DFT results

| crystal | space group | system | theory | result |
|---|---|---|---|---|
| orthorhombic Cd2HgTe3 | Imm2 | - | SG4 | atomic volume 34.3 Å³ per atom |
| orthorhombic Pb2MoTi3 | Cmmm | - | r2SCAN meta-GGA | density of states N(E) averaged over approximately EF ± 0.2 eV 0.803 states/eV per atom; modulus of rigidity (Hill average) 49.64 GPa; Young's modulus E in the Hill approximation 131.5 GPa; ν_VRH 0.324; longitudinal wave velocity of the polycrystalline aggregate 4.424 km/s; polycrystalline shear wave velocity 2.256 km/s |
| orthorhombic PbKBr3 | Pnma | - | SCAN | average electron effective mass 0.66 mₑ |
| rhombohedral Sb6GaP4As3 | R3m | same cell size and shape as In6GaP4As3 | HSE06 hybrid DFT | calculated band gap 0.00 eV |